r2SCAN+U predicts that Mg6NiFeO8 (Pmmm) has a hole mass along the b-axis of 8.4 m0 and a c-axis hole mass m_h,c of 33 m0. r2SCAN+U gives ZnFeSnF6 (C2) a hole effective mass at 8° from [10−1] of 21 m0 and a hole mass along the b-axis of 35 m0. r²SCAN predicts that CsLi6TaO6 (R-3m) has a m_h (∥ ab) of 1.6 m0 and a c-axis hole mass m_h,c of 4.2 m0. r2SCAN+U predicts that LiFe4CrO8 (C2/m) has a hole mass along the b-axis of 2.9 m0, a hole effective mass at 10 degrees from the direction perpendicular to the bc plane of 4.0 m0 and a hole effective mass at 10° from the c axis of 9.3 m0. r2SCAN+U gives NiTiAsO6 (P-31c) a m_h (∥ ab) of 1.7 m0 and a c-axis hole mass m_h,c of 0.62 m0. r²SCAN predicts that Ga2Si2O7 (P21/c) has a hole effective mass at 18 degrees from the direction perpendicular to the bc plane of 4.5 m0, a hole effective mass at 18° from the c axis of 6.5 m0 and a hole mass along the b-axis of 11 m0. r²SCAN gives Fr5OsO6 (C2/m) a m_h* normal to the bc plane of 4.0 m0, a c-axis hole mass m_h,c of 5.3 m0 and a hole mass along the b-axis of 7.6 m0. r2SCAN+rVV10 gives CSO3ClF3 (P21/c) a hole effective mass at 3° from [101] of 1.7 m0 and a hole effective mass at 2° from [10−1] of 42 m0.